Computed values

Task: estimate the r²SCAN result for Ta4NiAs (I422).
Answer: states at the Fermi level per eV per atom of its element (Ta 5d) 0.57, states at the Fermi level per eV per atom of its element (Ni 3d) 0.47, states at the Fermi level per eV per atom of its element (As 4s) 0.008 and states at the Fermi level per eV per atom of its element (As 4p) 0.049

Task: estimate the r²SCAN result for tetragonal thulium iridium germanide Tm5Ir4Ge10 (P4/mbm, tetragonal).
Answer: states at the Fermi level per eV per atom of its element (Tm 5d) 0.38, states at the Fermi level per eV per atom of its element (Ir 5d) 0.36, states at the Fermi level per eV per atom of its element (Ge 4s) 0.028 and states at the Fermi level per eV per atom of its element (Ge 4p) 0.23

Q: What does r²SCAN give for LaMgPt2P2 (P-3m1)?
A: The states at the Fermi level per eV per atom of its element (La 5d) is 0.17, the states at the Fermi level per eV per atom of its element (La 4f) is 0.042, the states at the Fermi level per eV per atom of its element (Pt 5d) is 0.18 and the states at the Fermi level per eV per atom of its element (P 3p) is 0.22.

Q: What does r²SCAN give for cubic potassium sodium copper fluoride KNa4Cu3F12 (Im-3, cubic)?
A: The states at the Fermi level per eV per atom of its element (Cu 3d) is 2.33 and the states at the Fermi level per eV per atom of its element (F 2p) is 0.66.